Relaxed structures from a DFT study of these cases:
- O on N's site with added H near the interface of Si3N4 on the polar faces of Al0.25Ga0.75N
- O on N's site near the interface of Si3N4 on the polar faces of Al0.25Ga0.75N

They can include metastable forms and reference structures, such as a clean host or a free molecule. Learned potentials proposed many of the starting structures, and made any amorphous part.

A periodic cell (Al20Ga55H22N145OSi50, charge +1, net moment 1 μB), relaxed in HSE06:
293
Lattice="11.4786 0 0 -0.4415 11.4701 0 -0.3003 -0.2072 23.7841" pbc="T T T"
H 7.303 10.326 0.018
N 10.196 1.193 0.475
N 0.035 6.623 0.535
N 9.171 4.397 0.672
N 6.99 1.971 0.804
N 3.829 2.706 0.829
N 0.75 3.511 0.832
N 6.084 5.019 0.759
N 2.12 8.894 0.842
N 10.559 9.671 0.833
N 4.303 11.07 0.77
N 8.302 7.364 0.922
N 5.236 8.035 0.907
N 1.634 0.405 0.963
N 3.098 5.796 0.964
N 7.471 10.417 1.008
Ga 8.744 2.485 1.233
Al 0.403 1.669 1.349
Ga 10.137 7.847 1.33
Al 9.251 10.963 1.318
Ga 6.534 0.266 1.419
Ga 3.362 0.885 1.428
Ga 5.683 3.182 1.385
Ga 2.576 4.083 1.448
Ga 10.948 4.857 1.378
Ga 7.828 5.558 1.424
Al 4.762 6.261 1.443
Ga 1.788 7.043 1.357
Al 0.835 10.179 1.421
Ga 6.978 8.629 1.526
Ga 3.896 9.324 1.49
N 9.228 10.922 3.244
N 0.354 1.739 3.271
N 8.791 2.497 3.251
N 5.656 3.305 3.349
N 10.961 4.821 3.294
N 10.096 7.823 3.307
N 0.852 10.062 3.336
N 6.525 0.19 3.372
N 3.49 0.941 3.381
N 2.573 4.042 3.399
N 7.817 5.522 3.351
N 4.825 6.319 3.368
N 1.737 7.105 3.362
N 6.936 8.608 3.44
N 3.889 9.313 3.419
Ga 1.685 0.435 3.91
Ga 10.097 1.229 3.94
Ga 6.994 2 3.916
Ga 9.199 4.268 3.932
Al 3.042 5.816 3.902
Ga -0.018 6.572 3.946
Ga 8.297 7.318 3.93
Ga 10.543 9.638 3.926
Ga 3.899 2.741 3.977
Ga 0.805 3.5 3.95
Al 6.078 5.037 3.957
Al 5.206 8.07 4.003
Al 2.134 8.845 3.993
Ga 7.452 10.425 3.965
Ga 4.343 11.133 4.03
N 6.091 5.021 5.845
N 2.997 5.83 5.84
N 1.691 0.439 5.892
N 10.101 1.204 5.899
N 6.986 1.942 5.896
N 3.889 2.735 5.922
N 0.78 3.517 5.909
N 9.249 4.281 5.89
N -0.017 6.512 5.909
N 8.293 7.325 5.876
N 5.184 8.119 5.889
N 2.155 8.843 5.902
N 10.527 9.604 5.918
N 7.432 10.441 5.927
N 4.37 11.117 5.986
Ga 10.09 7.785 6.311
Al 6.55 0.199 6.531
Ga 8.758 2.477 6.502
Ga 5.661 3.237 6.521
Ga 2.57 4.037 6.51
Al 10.984 4.757 6.501
Ga 7.853 5.517 6.468
Ga 4.771 6.307 6.5
Al 1.726 7.082 6.468
Ga 6.964 8.638 6.481
Al 3.888 9.358 6.519
Ga 3.454 0.952 6.556
Ga 0.389 1.718 6.555
Ga 0.83 10.135 6.564
Ga 9.214 10.901 6.564
O 9.966 7.414 8.254
N 6.549 0.2 8.439
N 8.745 2.506 8.445
N 10.999 4.719 8.404
N 7.782 5.489 8.41
N 1.715 7.101 8.367
N 6.948 8.627 8.435
N 3.912 9.326 8.413
N 3.45 1.012 8.521
N 0.426 1.687 8.533
N 5.625 3.264 8.481
N 2.615 4.009 8.478
N 4.828 6.314 8.467
N 0.89 10.241 8.539
N 9.219 10.959 8.519
H 10.203 8.321 8.734
Ga 9.189 4.294 9.027
Al 6.074 4.997 9.05
Ga 0.066 6.433 9.041
Ga 8.124 7.251 9.033
Al 5.204 8.095 9.024
Ga 10.08 1.286 9.122
Ga 6.976 1.989 9.093
Al 3.905 2.76 9.103
Ga 0.864 3.48 9.139
Ga 3.037 5.811 9.087
Ga 2.146 8.869 9.131
Ga 7.448 10.414 9.111
Ga 4.32 11.132 9.066
Al 1.767 0.492 9.181
Ga 10.651 9.991 9.408
N 9.195 4.33 10.947
N 6.13 5.011 10.941
N -0.027 6.661 10.922
N 8.359 7.398 10.895
N 5.219 8.094 10.909
N 3.908 2.784 11.002
N 2.961 5.858 11.03
N 4.272 11.055 11.007
N 1.706 0.478 11.101
N 10.068 1.324 11.064
N 7.039 1.991 11.062
N 0.822 3.512 11.131
N 2.176 8.827 11.091
N 7.448 10.426 11.069
N 10.582 9.859 11.365
Ga 10.963 4.872 11.541
Ga 6.468 0.178 11.602
Al 8.781 2.598 11.586
Ga 5.673 3.239 11.641
Ga 7.863 5.627 11.594
Ga 4.784 6.281 11.562
Ga 10.11 7.957 11.59
Ga 6.987 8.613 11.571
Al 3.935 9.273 11.608
Ga 3.494 0.988 11.713
Al 0.358 1.722 11.662
Al 1.671 7.092 11.68
Ga 2.608 4.071 11.789
Ga 0.988 10.161 11.949
Ga 9.113 11.088 11.853
H 0.236 1.506 13.235
H 3.723 1.137 13.294
N 6.102 0.042 13.432
N 8.938 2.959 13.39
N 6.98 8.274 13.444
N 10.8 5.208 13.454
N 8.079 5.777 13.496
N 5.012 6.108 13.453
N 1.384 7.176 13.543
N 9.987 7.813 13.477
N 4.062 8.691 13.553
N 5.572 3.15 13.733
N 2.949 4.292 13.66
N 9.021 0.025 13.835
N 1.602 9.85 13.842
H -0.016 4.542 13.884
Si 9.154 4.576 13.938
H 6.541 3.403 13.953
Si 8.396 7.419 14.009
Si 5.489 7.617 14.045
H 4.266 9.622 13.95
Si -0.219 6.852 14.117
Si 4.549 4.66 14.221
H 0.452 2.654 14.313
Si 2.39 8.351 14.325
H 9.32 11.006 14.394
Si 5.603 1.366 14.465
Si 6.952 11.216 14.508
Si 8.836 1.753 14.589
N 0.555 3.402 15.006
Si 2.175 3.915 15.128
Si 0.904 10.616 15.131
N 7.258 1.409 15.165
N 1.526 0.817 15.386
N 10.677 10.66 15.537
N 9.209 4.327 15.601
N 3.373 2.753 15.704
N 8.464 7.867 15.71
N 4.659 0.482 15.773
N 10.104 1.851 15.774
N 5.689 7.664 15.753
N 6.584 10.189 15.79
N 4.698 4.846 15.95
N -0.391 6.799 15.864
Si 10.623 3.47 16.032
N 2.809 8.05 16.008
Si -0.096 0.817 16.146
Si 3.025 1.194 16.148
H 9.039 5.109 16.218
N 1.943 5.265 16.252
Si 7.034 8.599 16.294
Si 4.531 3.355 16.847
Si 9.802 7.591 16.752
Si 4.374 7.937 16.751
N 1.282 10.027 16.759
Si 5.265 10.875 16.785
H 6.415 2.071 16.934
Si 0.488 5.761 17.008
Si 3.434 5.405 17.059
Si -0.369 10.206 17.159
N 4.239 9.583 17.378
N 11.07 4.224 17.471
Si 2.508 9.166 17.455
N 5.684 2.369 17.584
H 6.809 6.055 17.695
N 2.589 1.369 17.79
N 10.294 8.921 17.792
N -0.146 0.321 17.865
N 9.399 6.436 17.941
N 6.839 0.128 18.035
N 4.051 6.712 17.954
N 7.078 8.776 18.006
N 3.49 4.016 18.061
H 2.033 0.631 18.194
N 0.6 6.756 18.44
H 8.737 2.154 18.544
Si 7.929 5.998 18.65
Si 7.364 10.368 18.734
Si 2.672 2.74 18.8
Si 10.062 3.897 18.91
Si 5.898 1.287 19.013
N 9.652 2.217 18.979
N 8.355 4.436 19.201
Si 10.566 6.52 19.229
N 2.109 8.848 19.188
Si 10.361 0.69 19.279
N 8.973 10.679 19.355
Si 10.103 9.302 19.493
Si 6.498 8.129 19.569
Si 4.27 6.284 19.675
N 4.978 -0.063 19.811
N 1.3 3.036 19.828
Si 1.6 7.269 19.789
N 10.932 4.987 19.935
N 3.815 2.297 19.978
N 5.42 4.91 20.031
N 2.56 5.865 20.127
N 7.494 6.864 20.1
N 4.892 7.931 20.121
N 6.396 2.489 20.227
N 9.891 7.778 20.172
N 6.638 9.756 20.171
Si 7.102 4.06 20.292
N 2.137 0.322 20.356
N -0.028 9.891 20.441
Si 1.716 10.066 20.425
Si 1.126 4.663 20.47
Si 4.893 3.37 20.613
Si 3.769 0.734 20.653
Si 4.781 9.742 20.652
Si 1.127 1.601 20.903
N 10.988 0.935 20.998
H -0.384 10.704 20.956
Si 8.686 7.374 21.32
N 0.691 7.363 21.402
H 0.145 8.222 21.352
N 3.138 9.889 21.52
Si 7.259 10.089 21.769
N 8.372 0.273 22.019
N 7.343 4.324 22.032
N 0.77 4.826 22.185
N 9.539 6.027 22.214
N 8.194 8.739 22.183
H 7.565 0.828 22.32
N 4.065 0.939 22.331
N 4.502 3.644 22.268
N 5.529 10.147 22.256
Si 9.81 1.25 22.371
N 1.665 2.292 22.394
N 10.105 3.029 22.381
H 5.464 6.142 22.396
Si -0.174 6.235 22.488
Si 8.954 4.4 22.681
Si 5.758 4.749 22.786
Si 4.049 10.826 22.801
Si 3.418 2.409 22.89
Si 0.366 3.343 22.89
H 1.887 8.683 23.606
H 10.209 9.445 23.595
H 7.955 7.323 23.696
H 4.96 7.88 23.672

A periodic cell (Al20Ga55H22N145OSi50, charge +1, net moment 1 μB), relaxed in HSE06:
293
Lattice="11.4786 0 0 -0.4415 11.4701 0 -0.3003 -0.2072 23.7841" pbc="T T T"
H 7.276 10.338 0.014
N 10.189 1.199 0.47
N 0.03 6.628 0.534
N 9.166 4.406 0.671
N 6.979 1.983 0.789
N 3.821 2.712 0.828
N 0.743 3.518 0.83
N 6.079 5.027 0.757
N 2.11 8.899 0.842
N 10.55 9.678 0.827
N 4.292 11.075 0.767
N 8.296 7.369 0.912
N 5.225 8.04 0.899
N 1.625 0.409 0.957
N 3.088 5.803 0.962
N 7.458 10.425 1.002
Ga 8.732 2.498 1.222
Al 0.397 1.676 1.343
Ga 10.13 7.854 1.325
Al 9.24 10.969 1.308
Ga 6.52 0.28 1.405
Ga 3.351 0.892 1.425
Ga 5.675 3.192 1.383
Ga 2.568 4.09 1.447
Ga 10.943 4.866 1.381
Ga 7.822 5.568 1.425
Al 4.753 6.266 1.441
Ga 1.779 7.05 1.362
Al 0.825 10.185 1.419
Ga 6.97 8.629 1.512
Ga 3.887 9.329 1.486
N 8.775 2.519 3.235
N 9.213 10.934 3.236
N 0.351 1.755 3.261
N 5.646 3.32 3.347
N 10.953 4.839 3.297
N 10.088 7.836 3.296
N 0.842 10.072 3.334
N 6.502 0.211 3.353
N 3.474 0.954 3.378
N 2.564 4.053 3.398
N 7.811 5.54 3.351
N 4.815 6.327 3.365
N 1.725 7.113 3.365
N 6.926 8.608 3.423
N 3.88 9.321 3.415
Ga 1.672 0.444 3.906
Ga 10.086 1.257 3.904
Ga 6.983 2.014 3.907
Ga 9.19 4.286 3.932
Al 3.033 5.826 3.902
Ga 8.301 7.335 3.94
Ga 10.532 9.643 3.922
Ga 7.418 10.431 3.921
Ga 3.89 2.753 3.975
Ga 0.795 3.516 3.95
Al 6.074 5.052 3.958
Ga -0.035 6.594 3.963
Al 5.198 8.076 3.996
Al 2.125 8.853 3.991
Ga 4.325 11.144 4.02
N 6.092 5.038 5.847
N 2.991 5.84 5.84
N 1.675 0.447 5.894
N 10.088 1.251 5.855
N 6.976 1.959 5.888
N 3.882 2.746 5.921
N 0.769 3.534 5.911
N 9.241 4.303 5.889
N -0.029 6.542 5.922
N 8.3 7.352 5.883
N 5.178 8.126 5.881
N 2.147 8.852 5.902
N 10.503 9.639 5.914
N 7.373 10.452 5.871
N 4.345 11.13 5.975
Ga 10.086 7.821 6.419
Ga 9.149 10.954 6.411
Al 6.518 0.219 6.509
Ga 0.376 1.731 6.542
Ga 8.746 2.505 6.494
Ga 5.655 3.256 6.518
Ga 2.561 4.048 6.508
Al 10.976 4.784 6.505
Ga 7.854 5.548 6.479
Ga 4.764 6.316 6.499
Al 1.719 7.09 6.472
Ga 6.958 8.647 6.472
Al 3.886 9.366 6.508
Ga 3.437 0.965 6.554
Ga 0.815 10.139 6.555
O 10.029 7.586 8.309
N 6.491 0.233 8.421
N 8.749 2.506 8.442
N 10.996 4.748 8.408
N 7.806 5.534 8.42
N 1.719 7.1 8.374
N 6.964 8.627 8.43
N 3.955 9.329 8.404
N 9.008 11.055 8.356
N 3.428 1.023 8.521
N 0.415 1.68 8.524
N 5.627 3.287 8.479
N 2.608 4.008 8.476
N 4.823 6.316 8.466
N 0.95 10.212 8.543
H 9.547 10.2 8.54
Ga 9.19 4.306 9.019
Al 6.094 5.024 9.046
Ga -0.003 6.516 9.014
Ga 8.261 7.317 9.012
Al 5.236 8.081 9.021
Ga 10.086 1.272 9.11
Ga 6.97 2.007 9.084
Al 3.904 2.771 9.099
Ga 0.852 3.494 9.129
Ga 3.027 5.807 9.088
Ga 2.234 8.836 9.121
Ga 7.325 10.425 9.096
Ga 4.292 11.147 9.065
Al 1.753 0.488 9.188
Ga 10.969 9.581 9.592
N 9.203 4.32 10.943
N 6.137 5.01 10.939
N -0.019 6.662 10.928
N 8.375 7.395 10.906
N 5.231 8.089 10.909
N 10.074 1.297 11.044
N 3.916 2.783 10.999
N 2.966 5.853 11.034
N 7.452 10.419 11.05
N 4.278 11.053 11.006
N 1.713 0.467 11.11
N 7.044 1.987 11.055
N 0.826 3.501 11.125
N 2.192 8.823 11.096
Ga 10.973 4.866 11.528
N 10.637 9.814 11.481
Ga 6.475 0.179 11.603
Al 8.79 2.586 11.573
Ga 5.681 3.24 11.637
Ga 7.87 5.622 11.582
Ga 4.79 6.275 11.561
Ga 7.001 8.599 11.571
Al 3.954 9.268 11.614
Ga 3.504 0.992 11.71
Al 0.361 1.713 11.658
Al 1.677 7.085 11.685
Ga 10.104 7.902 11.654
Ga 2.611 4.066 11.788
Ga 9.13 11.063 11.829
Ga 1.042 10.169 12.018
H 0.226 1.498 13.23
H 3.727 1.132 13.292
N 6.108 0.029 13.431
N 8.956 2.941 13.378
N 10.813 5.194 13.45
N 6.99 8.262 13.448
N 8.084 5.757 13.491
N 5.017 6.099 13.454
N 9.989 7.785 13.524
N 1.39 7.174 13.552
N 4.074 8.68 13.559
N 5.58 3.142 13.732
N 2.953 4.284 13.661
N 9.029 0.007 13.823
H -0.006 4.522 13.873
Si 9.165 4.559 13.928
N 1.643 9.848 13.874
H 6.548 3.4 13.953
Si 8.393 7.393 14.027
Si 5.498 7.606 14.048
H 4.277 9.61 13.959
Si -0.206 6.829 14.137
Si 4.554 4.652 14.222
H 0.462 2.642 14.317
Si 2.409 8.335 14.339
H 9.328 10.987 14.378
Si 5.616 1.358 14.465
Si 6.961 11.202 14.505
Si 8.85 1.737 14.579
N 0.563 3.391 15.009
Si 2.181 3.907 15.131
N 7.271 1.397 15.157
Si 0.92 10.607 15.152
N 1.535 0.809 15.391
N 10.69 10.647 15.54
N 9.215 4.312 15.592
N 3.382 2.747 15.705
N 8.462 7.845 15.725
N 4.669 0.477 15.774
N 10.113 1.838 15.769
N 5.694 7.655 15.756
N 6.593 10.18 15.792
N -0.383 6.781 15.879
Si 10.629 3.458 16.032
N 4.703 4.842 15.95
N 2.817 8.037 16.02
Si -0.09 0.806 16.148
Si 3.035 1.189 16.15
H 9.036 5.093 16.207
N 1.947 5.255 16.257
Si 7.037 8.59 16.301
Si 4.538 3.351 16.849
Si 9.807 7.577 16.76
Si 4.383 7.928 16.758
N 1.29 10.019 16.776
Si 5.273 10.869 16.786
H 6.421 2.064 16.937
Si 0.494 5.745 17.02
Si 3.44 5.4 17.061
Si -0.365 10.196 17.166
N 4.247 9.576 17.381
N 11.071 4.212 17.474
Si 2.517 9.156 17.466
N 5.69 2.365 17.586
H 6.813 6.051 17.698
N 2.595 1.364 17.79
N 10.297 8.911 17.795
N -0.145 0.314 17.867
N 9.404 6.425 17.95
N 6.842 0.124 18.037
N 4.059 6.704 17.96
N 7.078 8.771 18.012
N 3.496 4.011 18.062
H 2.042 0.624 18.195
N 0.605 6.746 18.448
H 8.733 2.146 18.548
Si 7.931 5.992 18.655
Si 7.365 10.363 18.738
Si 2.676 2.735 18.8
Si 10.061 3.89 18.913
Si 5.899 1.282 19.016
N 9.65 2.209 18.979
N 8.355 4.429 19.204
Si 10.569 6.512 19.236
N 2.115 8.84 19.195
Si 10.361 0.684 19.28
N 8.975 10.672 19.356
Si 10.104 9.296 19.495
Si 6.499 8.125 19.574
Si 4.274 6.278 19.681
N 4.978 -0.067 19.813
N 1.304 3.031 19.828
Si 1.604 7.263 19.797
N 10.933 4.977 19.938
N 3.82 2.292 19.976
N 5.423 4.905 20.032
N 2.564 5.859 20.132
N 7.495 6.861 20.104
N 4.893 7.926 20.127
N 6.398 2.483 20.231
N 9.894 7.773 20.176
N 6.636 9.753 20.174
Si 7.102 4.055 20.295
N 2.137 0.318 20.356
N -0.027 9.888 20.44
Si 1.717 10.062 20.428
Si 1.128 4.658 20.472
Si 4.894 3.366 20.615
Si 3.769 0.731 20.653
Si 4.781 9.739 20.655
Si 1.127 1.597 20.904
N 10.987 0.933 20.999
H -0.384 10.701 20.955
Si 8.688 7.373 21.322
N 0.694 7.361 21.405
H 0.149 8.221 21.353
N 3.137 9.887 21.522
Si 7.259 10.088 21.77
N 8.37 0.274 22.015
N 7.341 4.325 22.033
N 0.771 4.826 22.185
N 9.54 6.027 22.213
N 8.196 8.739 22.181
H 7.561 0.83 22.307
N 4.062 0.94 22.33
N 4.499 3.643 22.267
N 5.528 10.149 22.258
Si 9.806 1.252 22.37
N 1.661 2.292 22.394
N 10.101 3.031 22.378
H 5.455 6.142 22.39
Si -0.174 6.235 22.49
Si 8.951 4.403 22.681
Si 5.754 4.751 22.784
Si 4.045 10.827 22.801
Si 3.413 2.411 22.89
Si 0.361 3.345 22.89
H 1.876 8.685 23.606
H 10.203 9.452 23.589
H 7.952 7.324 23.685
H 4.944 7.883 23.663

A periodic cell (Al20Ga55H22N145OSi50), relaxed in HSE06:
293
Lattice="11.4786 0 0 -0.4415 11.4701 0 -0.3003 -0.2072 23.7841" pbc="T T T"
H 7.307 10.341 0.012
N 10.195 1.193 0.472
N 0.034 6.623 0.527
N 9.169 4.397 0.666
N 6.989 1.972 0.797
N 3.828 2.706 0.826
N 0.749 3.511 0.827
N 6.082 5.018 0.754
N 2.117 8.896 0.837
N 10.558 9.674 0.826
N 4.302 11.071 0.767
N 3.097 5.795 0.945
N 8.298 7.364 0.911
N 5.232 8.036 0.899
N 1.632 0.406 0.955
N 7.471 10.422 1.003
Ga 8.741 2.486 1.242
Ga 10.135 7.849 1.326
Al 9.252 10.963 1.324
Ga 6.534 0.268 1.424
Ga 3.359 0.886 1.432
Al 0.402 1.669 1.353
Ga 5.683 3.182 1.39
Ga 2.575 4.087 1.45
Ga 10.946 4.857 1.378
Ga 7.827 5.559 1.423
Al 4.758 6.261 1.442
Ga 1.789 7.044 1.356
Al 0.833 10.181 1.423
Ga 6.975 8.631 1.519
Ga 3.893 9.325 1.49
N 9.229 10.92 3.244
N 0.353 1.741 3.27
N 8.791 2.497 3.253
N 5.655 3.305 3.348
N 10.958 4.821 3.287
N 7.815 5.52 3.341
N 10.094 7.822 3.289
N 0.85 10.064 3.333
N 6.525 0.193 3.372
N 3.489 0.943 3.38
N 2.57 4.045 3.396
N 4.822 6.32 3.363
N 1.739 7.106 3.35
N 6.93 8.613 3.425
N 3.888 9.315 3.415
Ga 1.683 0.435 3.918
Ga 6.994 2.001 3.926
Ga 9.198 4.272 3.942
Al 3.039 5.819 3.912
Ga -0.02 6.576 3.947
Ga 8.294 7.32 3.924
Ga 10.543 9.628 3.938
Ga 10.098 1.226 3.95
Ga 3.897 2.744 3.982
Ga 0.8 3.504 3.959
Al 6.078 5.039 3.962
Al 5.205 8.071 4.004
Al 2.133 8.845 3.995
Ga 7.452 10.423 3.97
Ga 4.342 11.134 4.035
N 6.089 5.022 5.844
N 2.994 5.833 5.841
N 8.273 7.327 5.842
N 1.691 0.443 5.89
N 10.101 1.196 5.906
N 6.986 1.943 5.899
N 3.888 2.738 5.922
N 0.774 3.521 5.912
N 9.248 4.283 5.893
N -0.007 6.511 5.882
N 5.181 8.121 5.885
N 2.157 8.845 5.898
N 10.53 9.592 5.916
N 7.434 10.441 5.927
N 4.371 11.118 5.987
Ga 10.076 7.766 6.364
Al 6.554 0.197 6.536
Ga 8.762 2.478 6.509
Ga 5.661 3.242 6.527
Ga 2.564 4.041 6.517
Al 10.982 4.776 6.522
Ga 7.856 5.53 6.486
Ga 4.768 6.307 6.506
Al 1.714 7.085 6.473
Ga 6.966 8.631 6.484
Al 3.887 9.356 6.525
Ga 3.453 0.954 6.562
Ga 0.389 1.721 6.565
Ga 0.828 10.135 6.571
Ga 9.225 10.883 6.574
O 9.886 7.222 8.117
N 6.559 0.193 8.442
N 8.753 2.486 8.449
N 11.009 4.716 8.419
N 7.757 5.471 8.419
N 1.684 7.109 8.368
N 6.959 8.612 8.434
N 3.918 9.322 8.416
N 3.459 1.017 8.523
N 0.43 1.688 8.538
N 5.623 3.26 8.485
N 2.614 4.01 8.481
N 4.809 6.312 8.469
N 0.908 10.265 8.531
N 9.249 10.904 8.533
Ga 9.192 4.296 9.014
Ga -0.049 6.535 9.012
Ga 8.225 7.261 8.988
Al 5.219 8.087 9.021
Ga 10.09 1.254 9.123
Ga 6.98 1.987 9.091
Al 3.905 2.766 9.104
Ga 0.854 3.494 9.14
Al 6.066 5.002 9.052
Ga 3.001 5.825 9.083
Ga 2.134 8.871 9.122
Ga 7.46 10.394 9.109
Ga 4.324 11.128 9.064
Al 1.771 0.497 9.182
Ga 10.681 9.929 9.415
H 10.677 8.405 9.483
N 9.193 4.329 10.942
N 6.13 5.016 10.944
N -0.027 6.641 10.935
N 8.375 7.408 10.88
N 5.221 8.095 10.909
N 3.912 2.79 11.004
N 2.96 5.862 11.031
N 4.275 11.056 11.007
N 1.722 0.491 11.109
N 10.068 1.333 11.063
N 7.038 1.99 11.062
N 0.825 3.508 11.137
N 2.168 8.832 11.091
N 7.455 10.428 11.07
N 10.585 9.909 11.431
Ga 10.965 4.873 11.527
Ga 6.475 0.173 11.595
Al 8.782 2.603 11.577
Ga 5.678 3.246 11.635
Ga 7.874 5.642 11.569
Ga 4.782 6.282 11.554
Ga 10.131 7.983 11.572
Ga 6.999 8.607 11.554
Al 3.93 9.271 11.597
Ga 3.506 0.994 11.707
Al 0.36 1.724 11.659
Al 1.659 7.091 11.668
Ga 2.604 4.076 11.782
Ga 9.123 11.099 11.861
Ga 0.979 10.174 11.955
H 0.231 1.511 13.235
H 3.778 1.157 13.299
N 6.099 0.034 13.427
N 8.931 2.959 13.387
N 6.98 8.276 13.437
N 10.796 5.204 13.453
N 8.077 5.778 13.484
N 5.005 6.11 13.452
N 1.384 7.176 13.542
N 9.987 7.813 13.475
N 4.061 8.69 13.551
N 5.57 3.155 13.73
N 2.947 4.289 13.659
N 9.011 0.035 13.844
H -0.02 4.539 13.877
Si 9.15 4.578 13.926
H 4.266 9.623 13.941
N 1.612 9.854 13.85
H 6.538 3.404 13.954
Si 8.398 7.419 13.995
Si 5.491 7.618 14.034
Si -0.223 6.85 14.105
Si 4.547 4.661 14.214
H 0.447 2.655 14.306
Si 2.39 8.35 14.318
Si 5.582 1.363 14.443
H 9.311 11.011 14.392
Si 6.944 11.221 14.507
Si 8.822 1.756 14.587
N 0.553 3.395 15.009
Si 2.172 3.913 15.123
Si 0.904 10.614 15.132
N 7.239 1.413 15.161
N 1.521 0.816 15.388
N 10.675 10.659 15.538
N 9.202 4.328 15.593
N 3.368 2.75 15.704
N 5.687 7.664 15.747
N 8.461 7.866 15.705
N 4.65 0.477 15.77
N 10.094 1.851 15.776
N 6.581 10.19 15.79
N 4.696 4.844 15.947
N -0.392 6.798 15.86
Si 10.616 3.471 16.023
N 2.806 8.049 16.009
Si -0.103 0.818 16.14
Si 3.021 1.191 16.147
H 9.038 5.115 16.205
N 1.94 5.261 16.252
Si 7.032 8.599 16.285
Si 9.8 7.59 16.742
Si 4.373 7.936 16.745
Si 4.529 3.353 16.841
N 1.281 10.029 16.765
Si 5.26 10.874 16.777
H 6.401 2.059 16.92
Si 0.484 5.76 17.001
Si 3.433 5.403 17.054
Si -0.372 10.207 17.158
N 4.239 9.58 17.379
N 11.062 4.224 17.466
Si 2.507 9.162 17.45
N 5.68 2.365 17.578
H 6.806 6.056 17.689
N 2.587 1.366 17.79
N 10.292 8.92 17.789
N -0.152 0.323 17.864
N 9.396 6.438 17.937
N 6.837 0.127 18.032
N 4.051 6.709 17.95
N 7.076 8.774 18.001
N 3.49 4.014 18.059
H 2.027 0.63 18.191
N 0.598 6.754 18.436
H 8.736 2.151 18.535
Si 7.926 5.999 18.643
Si 7.361 10.366 18.728
Si 2.669 2.739 18.796
Si 10.057 3.897 18.903
Si 5.897 1.286 19.007
N 9.645 2.216 18.981
N 8.351 4.436 19.194
Si 10.563 6.519 19.222
N 2.108 8.845 19.186
Si 10.357 0.69 19.278
N 8.969 10.677 19.353
Si 10.101 9.301 19.488
Si 6.495 8.128 19.563
Si 4.267 6.283 19.669
N 4.975 -0.061 19.808
N 1.295 3.034 19.823
Si 1.597 7.267 19.785
N 10.927 4.985 19.929
N 3.809 2.298 19.978
N 5.417 4.91 20.026
N 2.557 5.864 20.123
N 7.491 6.864 20.094
N 4.89 7.929 20.118
N 6.392 2.489 20.22
N 9.89 7.777 20.168
N 6.634 9.756 20.166
Si 7.098 4.061 20.287
N 2.135 0.319 20.355
N -0.03 9.89 20.436
Si 1.715 10.063 20.422
Si 1.12 4.661 20.465
Si 3.767 0.734 20.65
Si 4.89 3.37 20.609
Si 4.779 9.743 20.648
Si 1.125 1.599 20.9
N 10.986 0.933 20.997
H -0.387 10.704 20.95
Si 8.684 7.372 21.315
H 0.143 8.22 21.348
N 0.689 7.361 21.397
N 3.136 9.889 21.516
Si 7.256 10.088 21.764
N 8.37 0.272 22.018
N 7.341 4.323 22.026
N 0.766 4.824 22.178
N 9.537 6.025 22.207
N 8.192 8.738 22.173
H 7.565 0.821 22.334
N 4.064 0.938 22.328
N 4.501 3.641 22.263
N 5.527 10.148 22.25
Si 9.808 1.248 22.375
N 1.664 2.293 22.389
N 10.104 3.028 22.377
H 5.458 6.137 22.389
Si -0.176 6.234 22.487
Si 8.952 4.398 22.679
Si 5.755 4.746 22.785
Si 4.048 10.826 22.801
Si 3.416 2.409 22.89
Si 0.364 3.342 22.889
H 1.885 8.687 23.601
H 10.21 9.453 23.588
H 7.95 7.32 23.685
H 4.952 7.879 23.664
